* near-interface V_O for SiO2 on the polar c-plane faces of 4H-SiC, interface 2, 4H-SiC (000-1) (C face)/amorphous SiO2, d = 1.7 Å into the SiO2, site bonded to 2 Si atoms: HSE06 (remark: one site in one model) total spin magnetisation in charge state -1 1 μ_B, d_min(Si–Si) across the vacancy, q = -1 3.81 angstrom, largest atomic Hirshfeld spin population, on Si, charge state -1 0.64 μ_B
* H_i near the a-HfO2/a-In3GaZn2O8 interface, within amorphous In3GaZn2O8, 3.0 Å off interface 1, attached to 1 O in charge state q = +1, to 2 O in charge state q = -1: HSE06 (remark: one site in one model; the H stays a proton, with its electrons on the stack's own atoms; its depth differs with its charge) total spin magnetisation in charge state -1 0.00 μ_B, shortest bond distance from the H atom, to a neighbouring O, charge state -1 1.052 angstrom, IAO atomic charge of H for the defect in charge state -1 0.36 e
* an O vacancy with added S near the interface of amorphous HfO2 on amorphous In2O3, 1.0 Å into the amorphous HfO2 from interface 1: HSE06 (remark: one site in one model) total spin magnetisation in charge state +2 0.00 μ_B, shortest bond distance from the S atom, to a neighbouring O, charge state +2 1.638 angstrom, IAO atomic charge of S for the defect in charge state +2 0.20 e
* Sn substitutional at the Hf site of freestanding single-layer 1T-HfSe2: HSE06 (remark: such sites, shapes and spins missed their lab check) N_↑ − N_↓ (q = 0) 0.0 μ_B, nearest-neighbor distance of the Sn atom (to Se) in the 0 charge state 2.70 angstrom, Bader charge of Sn for the defect in charge state 0 1.44 e, N_↑ − N_↓ (q = -1) 1 μ_B, nearest-neighbor distance of the Sn atom (to Se) in the -1 charge state 2.76 angstrom, Bader charge of Sn for the defect in charge state -1 1.26 e
* substitutional Sc on the Mo site in freestanding 2H-MoSe2 monolayer: HSE06 (remark: the spin is unsure; may be a broken-symmetry spin state; such sites, shapes and spins missed their lab check) N_↑ − N_↓ (q = +1) 0.0 μ_B
* O vacancy with added 2 H near the interface of orthorhombic Hf0.5Zr0.5O2(100) on amorphous SiO2, located 0.7 Å inside the orthorhombic Hf0.5Zr0.5O2 layer from interface 1: HSE06 (remark: one site in one model) total spin magnetisation in charge state +1 1 μ_B, largest atomic Hirshfeld spin population, on Zr, charge state +1 0.62 μ_B
* interstitial H near the interface of SiO2 on Si(001) (model 3), 5.6 Å into the amorphous SiO2 from interface 1, bonded to 1 O at charge +1, bonded to 1 Si at charge -1: HSE06 (remark: one site in one model) total spin magnetisation in charge state 0 1 μ_B, IAO atomic charge of H for the defect in charge state 0 0.01 e, largest atomic Hirshfeld spin population, on H, charge state 0 0.75 μ_B
* S vacancy with added 2 F near the interface of amorphous SiO2 on monolayer MoS2, 1.5 Å from interface 1 in monolayer MoS2: HSE06+D3(BJ) (remark: one site in one model) total spin magnetisation in charge state -2 0.00 μ_B
* Ni_ad on free-standing ML 2H-WSe2: HSE06 (remark: such sites, shapes and spins missed their lab check) N_↑ − N_↓ (q = +1) 1 μ_B, nearest-neighbor distance of the Ni atom (to Se) in the +1 charge state 2.34 angstrom, height of the Ni atom above the outermost atomic plane (q = +1) 1.25 angstrom, Bader charge of Ni for the defect in charge state +1 0.52 e, N_↑ − N_↓ (q = 0) 0.0 μ_B, nearest-neighbor distance of the Ni atom (to Se) in the 0 charge state 2.22 angstrom
* interstitial O near the interface of amorphous HfO2 on amorphous SiO2, 0.7 Å into the amorphous SiO2 from interface 2, bonded to 1 Hf + 1 Si at charge 0, bonded to 2 Hf + 1 Si at charge -2: HSE06 (remark: one site in one model; its depth differs with its charge) total spin magnetisation in charge state -1 1 μ_B, shortest bond distance from the O atom, to a neighbouring Si, charge state -1 1.61 angstrom, IAO atomic charge of O for the defect in charge state -1 -0.85 e, largest atomic Hirshfeld spin population, on O, charge state -1 0.65 μ_B
* Ga dangling bond (backed by three N) with added H near the interface of SiO2 on the polar faces of Al0.25Ga0.75N, 0.5 Å into Al0.25Ga0.75N from its metal-face (0001) plane, which forms interface 1 with SiO2: HSE06 (remark: one site in one model) total spin magnetisation in charge state 0 0.00 μ_B
* Ge on S's site in free-standing monolayer 1T-SnS2: HSE06 (remark: the same atoms are lower as another defect; such sites, shapes and spins missed their lab check) N_↑ − N_↓ (q = 0) 0.0 μ_B, nearest-neighbor distance of the Ge atom (to S) in the 0 charge state 2.37 angstrom, height of the Ge atom above the outermost atomic plane (q = 0) 0.89 angstrom, Bader charge of Ge for the defect in charge state 0 0.68 e, N_↑ − N_↓ (q = -1) 1 μ_B, nearest-neighbor distance of the Ge atom (to Sn) in the -1 charge state 2.64 angstrom
* oxygen-vacancy–hydrogen complex near the interface of an amorphous Al2O3 film on amorphous InGa3Zn2O8, in the amorphous Al2O3, 0.7 Å away from interface 1: HSE06 (remark: one site in one model; the passivant doesn't stay bonded at the defect) total spin magnetisation in charge state +3 0.00 μ_B, shortest bond distance from the H atom, to a neighbouring O, charge state +3 1.001 angstrom, IAO atomic charge of H for the defect in charge state +3 0.39 e
* substitutional Cl on the S site in freestanding 2H-WS2 monolayer: HSE06 (remark: such sites, shapes and spins missed their lab check) N_↑ − N_↓ (q = -1) 0.0 μ_B, nearest-neighbor distance of the Cl atom (to W) in the -1 charge state 2.55 angstrom, Bader charge of Cl for the defect in charge state -1 -0.57 e
* Ne/h-BN (one atom on a free-standing monolayer with a single N vacancy), TS for traversing the defect, its two faces distinct once relaxed, one named upper by convention: rev-vdW-DF2 on r2SCAN+rVV10 geometries magnetic moment from the integrated net spin density 1 μ_B
* an O vacancy near the interface of Al2O3 on 4H-SiC(0001), 3.1 Å into the amorphous Al2O3 from interface 2, the C face, (000-1), of 4H-SiC against Al2O3, at a site bonded to 3 Al: HSE06 (remark: one site in one model) total spin magnetisation in charge state +2 0.00 μ_B, d_min(Al–Al) across the vacancy, q = +2 3.12 angstrom